| compound | symmetry | system | theory | remark | result |
|---|---|---|---|---|---|
| Cs2LiLaCl6 | P4/mmm | -1% biaxial strain in the (001) plane | PET-MAD-S 1.6 (machine-learned potential) | - | volume per atom 31.0 Å³ per atom |
| MnCoNi2 intermetallic | Pmmm | biaxial ε∥ = -0.8%, (001) plane | PBE | not the ground state | magnetic moment per atom 1.53 μB/atom |
| alpha-LiAlO2 | R-3m | -1% biaxial strain in the (0001) plane | SevenNet-0 (machine-learned potential) | - | lowest zone-center optical phonon frequency (negative if imaginary) 235.0 cm⁻¹ |
| PtAl intermetallic | Pm-3m | constrained to the NiAl lattice | PBEsol | - | density of states N(E) averaged over approximately EF ± 0.2 eV 0.297 states/eV per atom; mean carrier speed at the Fermi energy 10.44 10⁵ m/s |